DFT results

According to r2SCAN+rVV10, monoclinic PaTmBa2S6 (P2_1/c) has a ΔE_f of -2.3 eV per atom.
At the r²SCAN level, La2Ag2Au3 (Cmcm) shows a ΔE_f of -0.6 eV per atom.
At the r²SCAN level, Ti2GaC (R-3m) shows a ΔE_f of -0.8 eV per atom.
According to r²SCAN, cubic Fe4TaMg (F-43m) has a ΔE_f of 0.0 eV per atom.